Calculated properties

Calculations on the (01-18) face of Ni3Th [R-3m] (no spin) with r2SCAN+rVV10 yield an electron work function of 3.7 eV. Calculations on AlAu4S4 [I-42m] with r²SCAN yield a magnetic moment per atom of 0.0 μB per atom.